Relaxed structures from a DFT study of Co at the coincidence interface of Ir(111) with TiN(001)

They can include metastable forms and reference structures, such as a clean host or a free molecule. Learned potentials proposed many of the starting structures, and made any amorphous part.

A periodic cell (CoIr95N44Ti44, net moment 2.3 μB), relaxed in r2SCAN with the first 38 atoms held:
184
Lattice="-2.7187 9.4178 0 -10.8748 0 0 0.2571 1.3973 22.3014" pbc="T T T"
N -5.937 3.401 18.472
N -7.629 5.966 18.516
N -6.96 10.257 18.512
N -11.836 6.86 18.606
N -2.69 9.404 18.612
N -8.371 1.734 18.723
N -9.361 8.602 18.7
Ti -6.284 1.342 18.767
Ti -10.405 1.964 18.813
N -1.811 2.458 18.809
Ti -3.92 2.897 18.772
Ti -7.946 3.894 18.773
N -10.057 4.355 18.791
Ti -1.383 4.905 18.84
N -3.48 5.051 18.765
Ti -5.589 5.459 18.767
Ti -9.641 6.406 18.839
Ti -3.129 7.415 18.84
N -5.197 7.61 18.753
Ti -7.311 8.134 18.844
Ti -11.398 8.884 18.81
Ti -4.929 9.83 18.854
Ir -3.888 4.589 20.838
Ir -7.953 2.192 20.867
Ir -2.466 2.212 20.887
Ir -9.377 4.56 20.905
Ir -5.247 6.966 20.889
Ir -9.305 9.245 20.907
Ir -5.199 2.216 21.119
Ir -6.604 4.586 21.119
Ir -7.972 6.931 21.127
Ir -6.56 9.273 21.144
Ir -10.712 6.916 21.18
Ir -2.5 6.92 21.243
Ir -12.048 9.262 21.243
Ir -3.856 9.263 21.194
Ir -10.679 2.202 21.27
Ir -1.155 4.558 21.277
Ir -9.622 9.408 0.932
Ir -8.267 2.349 0.959
Ir -5.513 2.379 0.983
Ir -2.817 2.355 1.04
Ir -9.622 4.704 1.036
Ir -6.873 4.725 1.003
Ir -4.181 4.726 1.009
Ir -8.254 7.067 1.013
Ir -5.519 7.092 1.04
Ir -6.876 9.459 1.013
Ir -10.947 2.368 1.135
Ir -1.432 4.707 1.143
Ir -10.958 7.087 1.092
Ir -2.792 7.058 1.134
Ir -12.31 9.442 1.11
Ir -4.164 9.425 1.093
Ir -6.89 1.576 3.206
Ir -4.19 1.574 3.241
Ir -8.235 3.929 3.22
Ir -5.54 3.923 3.216
Ir -6.893 6.286 3.215
Ir -8.252 8.647 3.21
Ir -9.575 1.587 3.299
Ir -1.449 1.575 3.265
Ir -10.931 3.939 3.314
Ir -2.827 3.921 3.263
Ir -12.298 6.285 3.3
Ir -9.59 6.293 3.267
Ir -4.19 6.278 3.26
Ir -5.55 8.641 3.256
Ir -2.794 8.641 3.284
Ir -10.942 8.651 3.281
Ir -2.822 0.785 5.449
Ir -2.802 5.497 5.446
Ir -4.173 7.852 5.438
Ir -8.226 0.793 5.529
Ir -5.543 0.789 5.492
Ir -0.077 0.801 5.477
Ir -9.582 3.148 5.526
Ir -6.901 3.14 5.481
Ir -4.187 3.131 5.453
Ir -1.444 3.148 5.462
Ir -10.941 5.512 5.532
Ir -8.253 5.496 5.495
Ir -5.556 5.495 5.452
Ir -12.303 7.866 5.506
Ir -9.596 7.86 5.515
Ir -6.915 7.867 5.465
Ir -2.82 2.347 7.621
Ir -4.172 4.715 7.613
Ir -5.548 7.094 7.607
Ir -2.817 7.065 7.638
Ir -4.175 9.41 7.613
Co -6.903 9.452 7.595
Ir -10.964 2.373 7.659
Ir -5.537 2.365 7.678
Ir -6.896 4.71 7.686
Ir -1.452 4.718 7.655
Ir -8.246 7.065 7.709
Ir -12.317 9.427 7.714
Ir -8.214 2.361 7.819
Ir -9.576 4.726 7.814
Ir -10.95 7.079 7.809
Ir -9.594 9.418 7.771
Ir -4.157 1.518 9.793
Ir -1.463 1.568 9.829
Ir -5.493 3.937 9.846
Ir -2.807 3.924 9.838
Ir -4.192 6.275 9.818
Ir -5.602 8.644 9.767
Ir -9.667 1.535 9.906
Ir -11.035 3.888 9.873
Ir -6.864 6.289 9.858
Ir -1.544 6.257 9.869
Ir -8.214 8.637 9.881
Ir -2.896 8.627 9.86
Ir -6.825 1.526 10.166
Ir -8.261 3.887 10.236
Ir -9.66 6.263 10.244
Ir -11.07 8.623 10.183
Ti -1.734 2.678 12.136
Ti -3.434 5.134 12.109
Ti -5.118 7.582 12.061
Ti -9.363 8.562 12.245
N -6.327 1.29 12.311
Ti -8.465 1.728 12.27
Ti -5.85 3.335 12.274
Ti -10.189 4.256 12.283
Ti -7.615 5.992 12.284
Ti -11.913 6.869 12.292
N -11.466 8.957 12.33
Ti -2.791 9.545 12.278
Ti -6.8 10.115 12.287
N -8.043 3.852 12.363
N -9.737 6.406 12.37
N -3.81 3 12.547
N -7.226 8.073 12.502
N -4.801 9.815 12.527
N -10.555 2.199 12.559
N -1.371 4.712 12.597
N -5.507 5.549 12.553
N -3.08 7.227 12.57
Ti -6.308 1.264 14.437
N -8.405 1.706 14.445
N -5.92 3.406 14.426
N -7.644 5.968 14.44
N -9.382 8.553 14.426
N -6.903 10.253 14.429
Ti -10.526 2.123 14.536
Ti -3.759 2.956 14.469
Ti -8.057 3.859 14.451
N -10.13 4.29 14.521
Ti -1.352 4.742 14.538
Ti -5.517 5.515 14.466
Ti -9.754 6.422 14.459
N -11.856 6.845 14.471
Ti -3.094 7.31 14.492
Ti -7.253 8.102 14.464
Ti -11.489 8.968 14.472
N -2.708 9.414 14.465
Ti -4.802 9.836 14.5
N -1.731 2.553 14.581
N -3.444 5.114 14.586
N -5.166 7.683 14.554
Ti -5.924 3.378 16.536
N -6.307 1.274 16.568
Ti -8.389 1.695 16.574
N -3.818 2.978 16.632
N -8.035 3.836 16.576
N -5.536 5.552 16.631
Ti -7.662 6.03 16.574
N -9.742 6.427 16.604
Ti -11.822 6.878 16.61
N -7.278 8.113 16.628
Ti -9.369 8.589 16.563
N -11.466 8.989 16.608
Ti -2.727 9.408 16.618
Ti -6.913 10.203 16.569
N -10.506 2.148 16.697
Ti -1.722 2.563 16.743
Ti -10.132 4.255 16.681
N -1.344 4.684 16.72
Ti -3.445 5.135 16.688
N -3.091 7.257 16.679
Ti -5.183 7.667 16.66
N -4.818 9.811 16.669

A periodic cell (CoIr95N44Ti44, net moment 2.3 μB), relaxed in r2SCAN with the first 38 atoms held:
184
Lattice="-2.7187 9.4178 0 -10.8748 0 0 0.2571 1.3973 22.3014" pbc="T T T"
N -5.937 3.401 18.472
N -7.629 5.966 18.516
N -6.96 10.257 18.512
N -11.836 6.86 18.606
N -2.69 9.404 18.612
N -8.371 1.734 18.723
N -9.361 8.602 18.7
Ti -6.284 1.342 18.767
Ti -10.405 1.964 18.813
N -1.811 2.458 18.809
Ti -3.92 2.897 18.772
Ti -7.946 3.894 18.773
N -10.057 4.355 18.791
Ti -1.383 4.905 18.84
N -3.48 5.051 18.765
Ti -5.589 5.459 18.767
Ti -9.641 6.406 18.839
Ti -3.129 7.415 18.84
N -5.197 7.61 18.753
Ti -7.311 8.134 18.844
Ti -11.398 8.884 18.81
Ti -4.929 9.83 18.854
Ir -3.888 4.589 20.838
Ir -7.953 2.192 20.867
Ir -2.466 2.212 20.887
Ir -9.377 4.56 20.905
Ir -5.247 6.966 20.889
Ir -9.305 9.245 20.907
Ir -5.199 2.216 21.119
Ir -6.604 4.586 21.119
Ir -7.972 6.931 21.127
Ir -6.56 9.273 21.144
Ir -10.712 6.916 21.18
Ir -2.5 6.92 21.243
Ir -12.048 9.262 21.243
Ir -3.856 9.263 21.194
Ir -10.679 2.202 21.27
Ir -1.155 4.558 21.277
Ir -9.62 9.408 0.934
Ir -8.268 2.35 0.95
Ir -5.51 2.381 0.981
Ir -2.814 2.358 1.04
Ir -9.618 4.708 1.038
Ir -6.868 4.723 0.995
Ir -4.178 4.727 1.015
Ir -8.247 7.066 1.021
Ir -5.515 7.094 1.042
Ir -6.873 9.465 1.015
Ir -10.942 2.374 1.129
Ir -1.428 4.707 1.143
Ir -10.959 7.087 1.099
Ir -2.79 7.059 1.135
Ir -12.309 9.446 1.11
Ir -4.16 9.427 1.094
Ir -6.884 1.58 3.208
Ir -4.186 1.581 3.236
Ir -8.23 3.932 3.222
Ir -5.535 3.931 3.219
Ir -6.89 6.289 3.216
Ir -8.25 8.649 3.207
Ir -9.573 1.591 3.296
Ir -1.447 1.578 3.27
Ir -10.931 3.942 3.316
Ir -2.825 3.927 3.265
Ir -12.294 6.29 3.299
Ir -9.586 6.296 3.268
Ir -4.186 6.275 3.263
Ir -5.543 8.64 3.256
Ir -2.791 8.641 3.284
Ir -10.941 8.656 3.28
Ir -2.813 0.794 5.436
Ir -4.163 7.84 5.439
Ir -8.226 0.8 5.525
Ir -5.55 0.807 5.466
Ir -0.07 0.803 5.476
Ir -6.892 3.149 5.486
Ir -9.579 3.159 5.527
Ir -4.182 3.161 5.467
Ir -1.446 3.16 5.467
Ir -10.943 5.518 5.532
Ir -8.246 5.499 5.497
Ir -5.541 5.493 5.468
Ir -2.807 5.494 5.464
Ir -12.301 7.866 5.505
Ir -9.6 7.859 5.51
Ir -6.911 7.862 5.459
Ir -2.807 2.37 7.622
Co -4.16 4.729 7.6
Ir -5.533 7.075 7.61
Ir -2.818 7.063 7.635
Ir -4.168 9.409 7.614
Ir -6.899 9.459 7.618
Ir -10.959 2.374 7.661
Ir -5.522 2.391 7.677
Ir -6.885 4.708 7.69
Ir -1.453 4.722 7.655
Ir -8.246 7.062 7.71
Ir -12.315 9.433 7.708
Ir -8.208 2.362 7.825
Ir -9.572 4.732 7.811
Ir -10.95 7.097 7.803
Ir -9.597 9.426 7.77
Ir -4.148 1.566 9.827
Ir -1.437 1.567 9.831
Ir -2.809 3.935 9.819
Ir -5.454 3.953 9.826
Ir -4.193 6.258 9.8
Ir -5.562 8.633 9.805
Ir -9.657 1.54 9.905
Ir -11.024 3.894 9.871
Ir -6.853 6.281 9.856
Ir -1.546 6.257 9.864
Ir -8.225 8.63 9.902
Ir -2.881 8.632 9.855
Ir -6.833 1.537 10.182
Ir -8.258 3.886 10.236
Ir -9.647 6.269 10.235
Ir -11.055 8.631 10.183
Ti -1.741 2.683 12.111
Ti -3.433 5.129 12.117
Ti -5.119 7.565 12.087
Ti -5.855 3.342 12.247
Ti -6.798 10.095 12.246
N -6.33 1.288 12.313
Ti -8.469 1.731 12.275
Ti -10.192 4.257 12.286
Ti -7.62 5.987 12.283
Ti -11.917 6.872 12.288
Ti -9.367 8.554 12.262
N -11.468 8.955 12.329
Ti -2.792 9.552 12.27
N -8.043 3.852 12.363
N -9.743 6.403 12.367
N -3.807 3.007 12.547
N -5.511 5.536 12.55
N -7.222 8.057 12.512
N -4.8 9.824 12.534
N -10.56 2.2 12.561
N -1.374 4.707 12.591
N -3.087 7.227 12.565
Ti -6.306 1.27 14.431
N -8.406 1.706 14.445
N -5.921 3.401 14.423
N -7.647 5.964 14.442
N -9.382 8.551 14.43
N -6.904 10.249 14.427
Ti -10.528 2.125 14.536
Ti -3.765 2.945 14.46
Ti -8.055 3.853 14.452
N -10.133 4.288 14.52
Ti -1.357 4.739 14.537
Ti -5.517 5.509 14.467
Ti -9.758 6.415 14.463
N -11.858 6.843 14.469
Ti -3.092 7.307 14.492
N -5.166 7.68 14.549
Ti -7.259 8.107 14.462
Ti -11.491 8.969 14.472
N -2.71 9.414 14.464
Ti -4.803 9.836 14.494
N -1.734 2.553 14.586
N -3.446 5.113 14.583
Ti -5.923 3.379 16.537
N -6.306 1.273 16.566
Ti -8.39 1.694 16.574
N -3.818 2.977 16.632
N -8.035 3.835 16.576
N -5.537 5.55 16.629
Ti -7.661 6.027 16.574
N -9.742 6.426 16.604
Ti -11.824 6.879 16.609
N -7.278 8.112 16.629
Ti -9.371 8.587 16.563
N -11.467 8.989 16.608
Ti -2.727 9.408 16.619
Ti -6.912 10.202 16.576
N -10.507 2.147 16.698
Ti -1.723 2.561 16.742
Ti -10.133 4.255 16.68
N -1.345 4.683 16.719
Ti -3.445 5.132 16.685
N -3.091 7.257 16.678
Ti -5.183 7.666 16.658
N -4.82 9.811 16.668

A periodic cell (CoIr95N44Ti44, net moment 2.3 μB), relaxed in r2SCAN with the first 38 atoms held:
184
Lattice="-2.7187 9.4178 0 -10.8748 0 0 0.2571 1.3973 22.3014" pbc="T T T"
N -5.937 3.401 18.472
N -7.629 5.966 18.516
N -6.96 10.257 18.512
N -11.836 6.86 18.606
N -2.69 9.404 18.612
N -8.371 1.734 18.723
N -9.361 8.602 18.7
Ti -6.284 1.342 18.767
Ti -10.405 1.964 18.813
N -1.811 2.458 18.809
Ti -3.92 2.897 18.772
Ti -7.946 3.894 18.773
N -10.057 4.355 18.791
Ti -1.383 4.905 18.84
N -3.48 5.051 18.765
Ti -5.589 5.459 18.767
Ti -9.641 6.406 18.839
Ti -3.129 7.415 18.84
N -5.197 7.61 18.753
Ti -7.311 8.134 18.844
Ti -11.398 8.884 18.81
Ti -4.929 9.83 18.854
Ir -3.888 4.589 20.838
Ir -7.953 2.192 20.867
Ir -2.466 2.212 20.887
Ir -9.377 4.56 20.905
Ir -5.247 6.966 20.889
Ir -9.305 9.245 20.907
Ir -5.199 2.216 21.119
Ir -6.604 4.586 21.119
Ir -7.972 6.931 21.127
Ir -6.56 9.273 21.144
Ir -10.712 6.916 21.18
Ir -2.5 6.92 21.243
Ir -12.048 9.262 21.243
Ir -3.856 9.263 21.194
Ir -10.679 2.202 21.27
Ir -1.155 4.558 21.277
Ir -8.271 2.347 0.948
Ir -9.617 9.411 0.945
Ir -5.514 2.384 0.99
Ir -2.815 2.358 1.041
Ir -9.619 4.708 1.039
Ir -6.87 4.723 0.995
Ir -4.179 4.727 1.009
Ir -8.251 7.067 1.013
Ir -5.518 7.093 1.046
Ir -6.871 9.461 1.008
Ir -10.943 2.373 1.129
Ir -1.43 4.708 1.143
Ir -10.955 7.088 1.091
Ir -2.79 7.058 1.135
Ir -12.313 9.442 1.117
Ir -4.163 9.425 1.093
Ir -6.886 1.578 3.208
Ir -4.187 1.576 3.238
Ir -8.232 3.931 3.222
Ir -5.537 3.93 3.217
Ir -6.89 6.289 3.219
Ir -8.251 8.647 3.204
Ir -9.574 1.591 3.298
Ir -1.449 1.573 3.269
Ir -10.93 3.939 3.314
Ir -2.825 3.925 3.264
Ir -12.297 6.288 3.302
Ir -9.586 6.296 3.268
Ir -4.189 6.28 3.263
Ir -5.545 8.638 3.257
Ir -2.79 8.643 3.282
Ir -10.941 8.652 3.282
Ir -2.813 0.779 5.439
Ir -2.805 5.503 5.449
Ir -8.228 0.793 5.525
Ir -5.552 0.799 5.469
Ir -0.072 0.798 5.477
Ir -6.898 3.145 5.481
Ir -4.186 3.145 5.452
Ir -9.579 3.155 5.527
Ir -1.441 3.152 5.462
Ir -10.939 5.515 5.532
Ir -8.243 5.5 5.5
Ir -5.55 5.509 5.464
Ir -4.174 7.843 5.453
Ir -12.305 7.869 5.505
Ir -9.596 7.859 5.514
Ir -6.901 7.851 5.478
Ir -2.805 2.352 7.62
Ir -4.173 4.734 7.614
Co -5.535 7.088 7.596
Ir -2.814 7.066 7.634
Ir -6.896 9.442 7.622
Ir -4.182 9.403 7.617
Ir -10.959 2.371 7.661
Ir -5.537 2.381 7.677
Ir -6.884 4.716 7.69
Ir -1.45 4.719 7.655
Ir -8.243 7.057 7.71
Ir -12.318 9.434 7.71
Ir -8.213 2.365 7.817
Ir -9.569 4.724 7.821
Ir -10.95 7.087 7.801
Ir -9.596 9.421 7.772
Ir -4.148 1.56 9.824
Ir -1.444 1.569 9.842
Ir -5.487 3.945 9.847
Ir -2.793 3.918 9.83
Ir -6.836 6.297 9.841
Ir -4.212 6.293 9.796
Ir -5.569 8.6 9.786
Ir -2.894 8.628 9.848
Ir -9.661 1.535 9.905
Ir -11.028 3.893 9.873
Ir -1.539 6.255 9.867
Ir -8.22 8.619 9.905
Ir -6.827 1.536 10.178
Ir -8.264 3.884 10.241
Ir -9.656 6.261 10.242
Ir -11.058 8.629 10.178
Ti -1.737 2.681 12.144
Ti -3.437 5.137 12.07
Ti -5.123 7.58 12.137
Ti -6.796 10.096 12.229
N -6.328 1.29 12.314
Ti -8.469 1.733 12.273
Ti -5.844 3.338 12.276
Ti -10.19 4.261 12.283
Ti -7.619 5.987 12.257
Ti -11.923 6.87 12.298
Ti -9.369 8.556 12.264
N -11.47 8.955 12.328
Ti -2.786 9.554 12.251
N -8.044 3.853 12.364
N -9.74 6.405 12.369
N -3.811 3.011 12.549
N -5.509 5.541 12.548
N -7.227 8.06 12.509
N -4.801 9.825 12.534
N -10.555 2.205 12.563
N -1.376 4.713 12.595
N -3.079 7.221 12.564
Ti -6.305 1.265 14.433
N -8.406 1.706 14.446
N -5.921 3.404 14.426
Ti -8.057 3.861 14.45
N -7.648 5.965 14.439
N -9.382 8.553 14.429
N -6.904 10.25 14.428
Ti -10.526 2.124 14.536
Ti -3.762 2.947 14.465
N -10.132 4.291 14.522
Ti -1.358 4.742 14.537
Ti -5.515 5.51 14.467
Ti -9.753 6.415 14.461
N -11.857 6.844 14.471
Ti -3.09 7.307 14.495
N -5.165 7.682 14.538
Ti -7.262 8.109 14.459
Ti -11.493 8.97 14.472
N -2.709 9.415 14.463
Ti -4.799 9.837 14.492
N -1.732 2.554 14.579
N -3.445 5.114 14.593
Ti -5.924 3.378 16.536
N -6.306 1.273 16.566
Ti -8.391 1.695 16.575
N -3.818 2.976 16.632
N -8.035 3.836 16.575
N -5.538 5.551 16.629
Ti -7.659 6.03 16.575
N -9.742 6.426 16.604
Ti -11.825 6.879 16.609
N -7.277 8.112 16.628
Ti -9.371 8.588 16.562
N -11.467 8.989 16.608
Ti -2.725 9.407 16.62
Ti -6.912 10.202 16.576
N -10.506 2.148 16.698
Ti -1.722 2.561 16.742
Ti -10.132 4.256 16.681
N -1.345 4.683 16.72
Ti -3.446 5.133 16.688
N -3.09 7.258 16.678
Ti -5.184 7.668 16.654
N -4.82 9.812 16.667

A periodic cell (CoIr95N44Ti44, net moment 2.2 μB), relaxed in r2SCAN with the first 38 atoms held:
184
Lattice="-2.7187 9.4178 0 -10.8748 0 0 0.2571 1.3973 22.3014" pbc="T T T"
N -5.937 3.401 18.472
N -7.629 5.966 18.516
N -6.96 10.257 18.512
N -11.836 6.86 18.606
N -2.69 9.404 18.612
N -8.371 1.734 18.723
N -9.361 8.602 18.7
Ti -6.284 1.342 18.767
Ti -10.405 1.964 18.813
N -1.811 2.458 18.809
Ti -3.92 2.897 18.772
Ti -7.946 3.894 18.773
N -10.057 4.355 18.791
Ti -1.383 4.905 18.84
N -3.48 5.051 18.765
Ti -5.589 5.459 18.767
Ti -9.641 6.406 18.839
Ti -3.129 7.415 18.84
N -5.197 7.61 18.753
Ti -7.311 8.134 18.844
Ti -11.398 8.884 18.81
Ti -4.929 9.83 18.854
Ir -3.888 4.589 20.838
Ir -7.953 2.192 20.867
Ir -2.466 2.212 20.887
Ir -9.377 4.56 20.905
Ir -5.247 6.966 20.889
Ir -9.305 9.245 20.907
Ir -5.199 2.216 21.119
Ir -6.604 4.586 21.119
Ir -7.972 6.931 21.127
Ir -6.56 9.273 21.144
Ir -10.712 6.916 21.18
Ir -2.5 6.92 21.243
Ir -12.048 9.262 21.243
Ir -3.856 9.263 21.194
Ir -10.679 2.202 21.27
Ir -1.155 4.558 21.277
Ir -9.618 9.413 0.935
Ir -8.269 2.353 0.959
Ir -5.505 2.381 0.988
Ir -2.812 2.361 1.041
Ir -9.617 4.713 1.039
Ir -6.867 4.727 0.995
Ir -4.175 4.734 1.019
Ir -8.249 7.071 1.015
Ir -5.515 7.098 1.042
Ir -6.869 9.464 1.006
Ir -10.94 2.376 1.127
Ir -1.425 4.71 1.143
Ir -10.954 7.093 1.092
Ir -2.786 7.062 1.134
Ir -12.306 9.447 1.109
Ir -4.158 9.429 1.096
Ir -6.882 1.583 3.207
Ir -4.185 1.586 3.235
Ir -8.229 3.937 3.221
Ir -5.535 3.934 3.216
Ir -6.887 6.295 3.217
Ir -8.246 8.654 3.207
Ir -9.57 1.595 3.298
Ir -1.444 1.577 3.271
Ir -10.927 3.943 3.315
Ir -2.819 3.927 3.264
Ir -12.293 6.294 3.302
Ir -9.585 6.301 3.267
Ir -4.183 6.282 3.259
Ir -5.539 8.647 3.255
Ir -2.79 8.648 3.285
Ir -10.941 8.66 3.281
Ir -2.804 0.793 5.445
Ir -5.546 5.509 5.449
Ir -2.796 5.509 5.446
Ir -8.228 0.805 5.53
Ir -5.547 0.809 5.468
Ir -0.079 0.8 5.494
Ir -6.895 3.149 5.482
Ir -1.436 3.149 5.465
Ir -9.577 3.159 5.526
Ir -4.179 3.153 5.452
Ir -10.936 5.521 5.531
Ir -8.245 5.506 5.496
Ir -12.304 7.881 5.51
Ir -9.598 7.868 5.514
Ir -6.903 7.872 5.463
Ir -4.159 7.869 5.452
Ir -2.793 2.351 7.62
Ir -4.165 4.736 7.61
Ir -5.524 7.101 7.609
Ir -2.807 7.086 7.637
Co -4.163 9.417 7.587
Ir -6.887 9.455 7.622
Ir -10.962 2.374 7.655
Ir -5.527 2.381 7.68
Ir -6.887 4.716 7.691
Ir -1.444 4.722 7.653
Ir -8.245 7.063 7.718
Ir -12.32 9.44 7.713
Ir -8.21 2.381 7.822
Ir -9.569 4.735 7.809
Ir -10.947 7.095 7.806
Ir -9.597 9.43 7.777
Ir -1.437 1.535 9.799
Ir -4.131 1.558 9.832
Ir -5.476 3.943 9.847
Ir -2.79 3.935 9.828
Ir -4.182 6.294 9.816
Ir -5.525 8.64 9.775
Ir -2.891 8.661 9.825
Ir -9.66 1.543 9.903
Ir -11.026 3.899 9.869
Ir -6.851 6.292 9.864
Ir -1.527 6.261 9.867
Ir -8.217 8.629 9.913
Ir -6.818 1.543 10.179
Ir -8.254 3.893 10.242
Ir -9.642 6.277 10.234
Ir -11.047 8.637 10.173
Ti -1.746 2.669 12.081
Ti -3.435 5.126 12.102
Ti -5.13 7.568 12.109
N -6.333 1.288 12.315
Ti -8.466 1.72 12.273
Ti -5.849 3.337 12.27
Ti -10.198 4.248 12.284
Ti -7.623 5.982 12.284
Ti -11.917 6.87 12.296
Ti -9.373 8.549 12.266
N -11.473 8.95 12.328
Ti -2.788 9.534 12.295
Ti -6.805 10.1 12.265
N -8.049 3.849 12.365
N -9.744 6.399 12.367
N -7.226 8.062 12.499
N -4.802 9.823 12.523
N -10.566 2.192 12.551
N -3.809 3.004 12.551
N -1.378 4.701 12.595
N -5.511 5.533 12.554
N -3.084 7.228 12.564
Ti -6.308 1.265 14.435
N -8.409 1.703 14.445
N -5.922 3.4 14.428
N -7.649 5.963 14.44
N -9.383 8.548 14.429
N -6.906 10.247 14.428
Ti -10.533 2.122 14.534
Ti -3.757 2.942 14.465
Ti -8.061 3.851 14.45
N -10.135 4.284 14.52
Ti -1.358 4.735 14.534
Ti -5.519 5.506 14.469
Ti -9.758 6.41 14.464
N -11.859 6.839 14.47
Ti -3.094 7.3 14.494
N -5.168 7.678 14.543
Ti -7.263 8.102 14.462
Ti -11.491 8.966 14.475
N -2.712 9.409 14.463
Ti -4.804 9.831 14.495
N -1.734 2.548 14.591
N -3.446 5.111 14.589
Ti -5.926 3.375 16.537
N -6.307 1.271 16.567
Ti -8.391 1.693 16.574
N -3.819 2.976 16.633
N -8.036 3.834 16.576
N -5.538 5.549 16.63
Ti -7.662 6.026 16.573
N -9.743 6.424 16.605
Ti -11.825 6.877 16.609
N -7.279 8.111 16.627
Ti -9.372 8.586 16.561
N -11.467 8.987 16.61
Ti -2.727 9.407 16.614
Ti -6.912 10.199 16.572
N -10.507 2.145 16.697
Ti -1.723 2.56 16.744
Ti -10.134 4.252 16.681
N -1.346 4.681 16.72
Ti -3.446 5.13 16.689
N -3.092 7.255 16.679
Ti -5.185 7.665 16.657
N -4.821 9.809 16.669
